[r2SCAN] antipolar orthorhombic (Pbca) Hf0.5Zr0.5O2 with Sc on 6.25% of the cation sites and compensating vacancies on 1.56% of the O sites, clamped to the polar phase's (001) plane at -3% biaxial strain, in its own lowest orientation, one quasi-random Hf15Zr15Sc2O63 cell (remark: not checked against measurements): energy relative to the polar o-phase (Pca2_1) film = -82.2 meV per formula unit
[scalar-relativistic MP2] fluorine–zinc neutral-atom pair in isolation, lowest-energy state found, with respect to the isolated atoms (remark: not checked against measurements): interaction energy ΔE_int at 1 Å = 35.00 eV, interaction energy ΔE_int at 1.1 Å = 18.55 eV, interaction energy ΔE_int at 1.2 Å = 8.754 eV, interaction energy ΔE_int at 1.3 Å = 3.041 eV, interaction energy ΔE_int at 1.4 Å = -0.209 eV, interaction energy ΔE_int at 1.5 Å = -1.976 eV
[BEEF-vdW on rescaled rev-vdW-DF2 geometries] Hf in place of one Si atom in the top plane of the Co/Si-terminated CoSi(100) surface (remark: the same calculation in rev-vdW-DF2 missed its lab check on pure metals; the clean slab may be magnetic): ΔE_sub (Hf from Hf(s), Si to Si(s)) = 0.23 eV
[r2SCAN] rock-salt AlN doped with 8.33 at.% Sc (cation basis), unstressed, disorder represented by a single Al₄₄Sc₄N₄₈ quasirandom cell: a = 4.086 angstrom
[TASK on r²SCAN geometries] tin-doped β-Ga₂O₃ (C2/m) at a doping level of 9.5×10²⁰ cm⁻³ (2.5% of the gallium sites), periodically repeated neutral dopants, site with 6 O neighbors, r2SCAN lattice constants of the pristine host, no SOC (remark: not checked against measurements): Fermi energy above the conduction band edge for jellium doping of the pure host to the same electron density = 0.976 eV
[PBE0-D3(BJ)//ωB97X-D3(BJ)] metathesis reaction SiH₃N(CH₃)₂ + SiH₂Cl₂ → SiH₃Cl + SiH₂ClN(CH₃)₂ in the gas phase (remark: not checked against measurements): enthalpy of the singlet transition state relative to the separated reactants at 298 K = 29.7 kJ mol⁻¹
[rev-vdW-DF2] the reaction Al(N(CH3)2)2F* → Al(N(CH3)2)F* + N(CH3)2* on Al-terminated Al3Ta(110) (remark: this method puts whole depositions too far uphill): reaction energy for separately adsorbed reactants and products = 0.48 eV
[r2SCAN] low-density amorphous structure of InGaZnO₄ at 5.53 grams per cubic centimetre, In atom (neighbours O at 2.04, 2.17, 2.28, 2.45 and 2.47 Å; nearest metal Zn at 2.80 Å; 2.12 Å from the defect) with the most spin in its sphere at an O vacancy holding one H (charge 0; as H on metal; the missing O was bonded to 1 In and 2 Zn; nearest metals Zn at 1.3 Å, Zn at 2.1 Å, In at 2.1 Å, Ga at 3.1 Å and Zn at 3.7 Å) (remark: not checked against measurements; a learned potential made the glass; it may ionize in a larger cell; this method's Ga and In couplings were 30 to 70% too small in two measured radicals; the isotropic part lacks core polarization; this form is never the stable one in HSE06): A_iso(¹¹⁵In) = 3997 MHz, smallest-magnitude eigenvalue of the In-115 hyperfine matrix = 3934 MHz, middle eigenvalue of the In-115 hyperfine matrix (ordered by magnitude) = 3940 MHz, largest-magnitude principal value of the ¹¹⁵In hyperfine tensor = 4118 MHz
[r²SCAN+rVV10] SiMe3Cl adsorbed on GaN(0001), with OH on three in four of the top Ga atoms and H2O on the rest, associative (non-dissociative) adsorption at 0.95 nm⁻² (remark: not checked against measurements; the slab has an unscreened polarization field; the surface is metastable, as it has a lower form; at best metastable, as a reacted form is lower in r2SCAN+rVV10): E_ad (negative values indicate attraction to the surface) = -0.45 eV
[r²SCAN+rVV10] polar orthorhombic (Pca21) HfO2, stress-free, uniform polarization reversal with the polar and spacer layers swapping roles (remark: not checked against measurements): spontaneous polarisation along c, taken as half the switched charge = 53.9 μC/cm²
[r²SCAN+rVV10] densified a-SiO₂, one Xe atom (remark: not checked against measurements; the glass is a bond-switching model): binding energy at the deepest site in the host (free gas as zero, negative if bound, median across 5 cells) = 0.69 eV, solution energy E_sol including ZPE at the lowest-energy site (vs. the free gas, negative = bound, median of 5 cells) = 0.71 eV
[harmonic transition-state theory on r²SCAN+rVV10//rev-vdW-DF2] the reaction Al(CH3)Br* → AlBr* + CH3* on Mo(110) (remark: the same calculation in rev-vdW-DF2 missed its lab check on barriers; the barrier may be far too high, as the path may not begin at the reactant's lowest pose; no saddle, as the path falls straight to the products): base-10 logarithm of the per-site reverse rate constant in s⁻¹ at 300 °C and unit coverages = 7.1
[PBEsol on r²SCAN+rVV10 geometries] a shorted capacitor of wurtzite Al0.67Sc0.33N (0001) between Pt(111) electrodes, 8 cation planes thick, ordered alloy with zigzag chains of the rarer cation, fcc Pt strained to fit the film, abrupt single-domain model, with Al in place of all the outermost cations at its top interface, polarized away from the top interface (remark: not checked against measurements): change in conduction band offset at the top electrode relative to the stoichiometric interface = 0.08 eV
[r²SCAN+rVV10//rev-vdW-DF2] surface reaction Al(N(CH₃)₂)3Cl(ads) → Al(N(CH₃)₂)3(ads) + Cl(ads) on θ-CuAl₂(001) with Al termination (remark: this method puts whole depositions too far uphill): reaction energy for separately adsorbed reactants and products = 0.40 eV
[HSE06 on r²SCAN+rVV10 geometries] zb-AlN:Gd with Gd on 4.17% of cation sites, unstressed, disorder represented by a single Al₄₆Gd₂N₄₈ quasirandom cell (remark: not checked against measurements): energy relative to the wurtzite-type (B4) structure = 58.9 meV per formula unit
[PBEsol on r²SCAN+rVV10 geometries] rutile TiO2 with 2 Al for Ti and 2 interstitial Li in 8 formula units, lowest arrangement found, stress-free, space group C2, the ideal rutile cell's axes a ≤ b (remark: not checked against measurements): site-averaged aa component of the Ti Born effective charge tensor = 4.88 e, ⟨Z*_bb⟩ of Ti = 5.08 e, average Born effective charge of Ti along the c axis = 6.37 e, site-averaged aa component of the Al Born effective charge tensor = 3.34 e, ⟨Z*_bb⟩ of Al = 3.52 e, average Born effective charge of Al along the c axis = 3.88 e